Simulation summary

Calculations on AuNi5 (space group Cmmm) with EAM (force field) yield a volume of 11.8 Å^3/atom. Calculations on BaAg2SnS4 (space group I222, no. 23) with B1WC yield a computed min. direct gap of 2.161 eV. Calculations on ordered LiBa0.5Ca0.5P (space group P-3m1, no. 164) with DFT-PBEsol yield a formation energy per atom of -0.99 eV/atom. Calculations on CuAlSnS4 (space group I-4) (on the lattice of CuAlSnSe4) with DFT-PBEsol yield a lowest zone-centre optic mode frequency (negative when imaginary) of 80.00 1/cm.